Calculated properties

- trigonal strontium osmium oxide SrOs$_2$O$_6$ (space group P$\bar{3}$1m): OFR2 E$_{form}$ -1.50 eV/atom
- Mo4N3 (space group I4/mmm), on the lattice of Nb4N3: DFT-r2SCAN density of states within about 0.2 eV of the Fermi energy 1.004 states/eV per atom
- monoclinic Zn$_5$CdTe$_5$Se (space group Cm): DFT-PBEsol hole effective mass m$_h$* harmonically averaged over directions 0.216 m0, Hill-averaged shear modulus G$_H$ 21.85 GPa, E$_{VRH}$ 57.17 GPa, highest Γ-point phonon frequency of the simulation cell 194.8 1/cm, E$_{mix}$ (ref. Cd$_6$Te$_5$Se and Zn$_6$Te$_5$Se, both Cm) 10.90 meV/atom, Voigt-Reuss-Hill Poisson ratio ν$_{VRH}$ 0.308
- tetragonal Ta-Nb-Fe compound TaNb$_5$Fe$_2$ (space group I4/mmm): DFT-PBEsol (remark: without LO-TO splitting) top zone-centre optical mode 244 1/cm